We ran r²SCAN with HSE06 band edges on nitrogen at the tellurium position (NTe) in AgLaOTe in P4/nmm and found that its charge-state transition level (0/−1) referenced to the VBM is 0.03 eV and its charge-state transition level (0/−1) under the CBM is 2.37 eV.
When a carbon vacancy (VC) in Al$_3$BC$_3$ in P6$_3$cm (direct coordinates 0.33 0 0.02, Wyckoff symbol 6c) is calculated with r²SCAN with HSE06 band edges (remark: further charges may be stable), the ZPL (h⁺ capture at q = +1) is 1.30 eV, the E$_{rel}$ (h⁺ capture at q = +1) is 0.31 eV, the ⟨ħω⟩ (h⁺ capture, initial q = +1) is 78 meV, the lower limit of the Huang-Rhys parameter for hole capture at q = +1 is 4.0, the classical NMP hole-capture barrier (initial charge state +1) is 0.80 eV and the luminescence band maximum for radiative capture of a hole by the defect with charge +1 is 0.99 eV.
We ran r²SCAN on a random substitutional alloy of Y$_{2.167}$In$_{3.833}$WO$_{12}$ in R$\bar{3}$ and found that its mixing energy is 11.7 meV per atom, its alloy interaction parameter is 0.160 eV per shared site, its crystal density is 6.88 g cm⁻³ and its volume expansion relative to Vegard's rule is 0.6 %.
We ran r²SCAN with HSE06 band edges on a sodium vacancy (VNa) in beta-GaNaO$_2$ (remark: further charges may be stable) and found that its PL FWHM (300 K, electron capture, initial charge 0) is 0.63 eV.
We ran HSE06 on a random substitutional alloy of Sc$_{0.5}$In$_{1.5}$O$_3$ in Ia$\bar{3}$ and found that its calculated E$_{gap}$ is 3.49 eV.
We ran r²SCAN with HSE06 band edges on carbon at the arsenic position (CAs) in alpha-Mg$_3$As$_2$ (8a position with (x, y, z) = (0, 0, 0)) (remark: further charges may be stable) and found that its charge-state transition level (0/−1) referenced to the VBM is 0.25 eV and its charge-state transition level (0/−1) under the CBM is 1.80 eV.
We ran r²SCAN with HSE06 band edges on a zirconium vacancy (VZr) in half-Heusler RhZrSb (remark: further charges may be stable) and found that its charge-state transition level (−3/−4) referenced to the VBM is 0.79 eV and its charge-state transition level (−3/−4) under the CBM is 0.74 eV.
We ran HSE06 on Y on Hf's site next to Zr on Hf's site in monoclinic HfO2 in P21/c (remark: shallow levels aren't counted) and found that its highest stable charge state is 1 e and its lowest stable net charge is -1 e.
We ran r²SCAN with HSE06 band edges on boron at the silicon position (BSi) in SiC$_2$N$_4$ in Pn$\bar{3}$m (remark: further charges may be stable; The perfect crystal gains by a distortion that a defect or a carrier set off in another calculation, so it is probably unstable at 0 K, and these numbers are for the undistorted form) and found that its charge-state transition level (0/−1) referenced to the VBM is 1.57 eV and its charge-state transition level (0/−1) under the CBM is 4.00 eV.
We ran r²SCAN on the (10$\bar{1}$0) facet of intermetallic ZrRhSn in P$\bar{6}$2m (top layer Zr, then Rh) and found that its outward displacement of the outermost Zr atoms relative to the slab centre is -0.24 Å.
We ran r²SCAN+rVV10 on InOCl in Pmmn and found that its energy cost of exfoliation per unit area (ΔE$_{exf}$) is 13.2 meV/Å^2, its layer exfoliation energy (ΔE$_{exf}$) is 32 meV per atom, its monolayer ionization energy is 8.07 eV and its electron affinity (EA) of a single layer is 4.68 eV.
We ran r²SCAN on the (1 0 0) facet of vanadium telluride (V$_3$Te$_4$) in C2/m (top layer half a plane of V, then Te) and found that its outward displacement of the outermost V atoms relative to the slab centre is -0.70 Å.
We ran r²SCAN on the (001) surface of Y5Si4 in Pnma (ending in 4 Y over Si) and found that its mean in-plane tensile surface stress is 1.3 N/m.
We ran r²SCAN with HSE06 band edges on lithium at the magnesium position (LiMg) in benitoite-type MgKP$_3$O$_9$ (at the defect's most favorable μ limit) (remark: further charges may be stable) and found that its formation energy in the 0 charge state with the Fermi level at the valence band maximum is 1.35 eV and its formation energy in the -1 charge state with the Fermi level at the valence band maximum is 3.21 eV.
When a random substitutional alloy of Y$_{0.75}$Sc$_{0.25}$AlO$_3$ in Pnma is calculated with HSE06, the calculated E$_g$ (with SOC) is 6.56 eV.
When an aluminum–oxygen defect pair (AlGa–ON) in wurtzite GaN in P6$_3$mc is calculated with r²SCAN, the lowest energy found relative to the nearest-neighbour configuration for defects 3.23 Å apart in charge state +1 is 0.04 eV, the lowest energy found relative to the nearest-neighbour configuration for defects 3.73 Å apart in charge state +1 is 0.05 eV, the lowest energy found relative to the nearest-neighbour configuration for defects 3.74 Å apart in charge state +1 is 0.05 eV and the lowest energy found relative to the nearest-neighbour configuration for defects 4.54 Å apart in charge state +1 is 0.06 eV.
When silicon at the aluminum position (SiAl) in silver cadmium aluminum sulfide (AgCd$_2$AlS$_4$) in I$\bar{4}$2m (at the defect's most favorable μ limit) is calculated with r²SCAN with HSE06 band edges, the formation energy in the +1 charge state with the Fermi level at the valence band maximum is -1.03 eV and the formation energy in the 0 charge state with the Fermi level at the valence band maximum is 1.40 eV.
We ran r²SCAN on the (0 2 1) facet of magnesium palladium silicide (Mg$_5$Pd$_6$Si) in Cmmm (top layer half a plane of Pd, then Mg and, on the other side, top layer half a plane of Pd, then Mg, Pd and Mg) and found that its γ$_{avg}$ is 1.34 J/m^2 and its mean direction-averaged surface stress (tensile positive) is 1.3 N/m.
We ran r²SCAN with HSE06 band edges on fluorine at the oxygen position (FO) in barium titanium oxide (BaTi$_2$O$_5$) in Pnma (4c site (0.1, 0.25, 0.92), most favorable growth conditions for this defect) (remark: further charges may be stable) and found that its formation energy with the Fermi level at midgap is -1.19 eV.
When the (0001) facet of intermetallic NiAuBi$_2$ in P$\bar{3}$m1 (top layer half a plane of Au, then Bi) is calculated with r²SCAN, the outward displacement of the outermost Au atoms relative to the slab centre is -0.35 Å.
When a sulfur–vacancy defect pair (SO–VO) in α-quartz SiO$_2$ is calculated with r²SCAN, the metastable charge-state transition level (+1/0) referenced to the VBM is 0.98 eV.
When the (021) surface of ZrPd in Cmcm (ending in Pd over Zr) is calculated with r²SCAN, the mean in-plane tensile surface stress is 2.1 N/m.
When the (001) surface of C22H18CuN10O14S4 in P-1 (ending in H (out of COH) over half a plane of C, H (out of NH), NH, half a plane of C, N (out of ON), H, H (out of OH) and H, from the bulk band edges) is calculated with r²SCAN+rVV10, the electron affinity (EA) is 4.73 eV.
We ran r²SCAN+U on the (0 1 0) facet of orthorhombic VCrO$_4$ in Cmcm (top layer half a plane of Cr, then 2 O) and found that its γ$_{surf}$ is 1.13 J/m^2.